First-principles data

Compound  Symmetry  Theory  Calculated bandgap [eV]
triclinic ordered Ta0.5Nb0.5P2  P1, #1  r2SCAN  0.00